First-principles data

[MACE-MPA-0 (machine-learned potential)] rhombohedral Cu2Pt intermetallic (R32, #155): energy of formation = -0.1 eV per atom